With rev-vdW-DF2//r²SCAN+rVV10, we obtain for the etch step CH3Cl(g) → CH3 (on 1 Si) + Cl (on 1 Si) (CH3Cl breaking its C-Cl bond) on clean Si(100) p(2×2) with asymmetric dimers (1.18 nm² cell) (remark: not checked against measurements) an adsorption energy before reaction (negative if bound) of -0.59 eV and a reaction energy (from the separated reactants to the product) of -3.02 eV.

Calculations on the etch step (*O)3SiF + HCOOH(g) → (*O)2SiF(OCHO) + *OH (HCOOH breaking the Si-O back bond) on hydroxylated α-cristobalite SiO2(101) (4.9 OH/nm², single silanols) (1.63 nm² cell) with HSE06-D3(BJ)//r²SCAN+rVV10 with a CCSD(T) cluster correction (remark: not checked against measurements) yield an adsorption energy before reaction (negative if bound) of -0.68 eV and a reaction energy (from the separated reactants to the product) of 0.67 eV.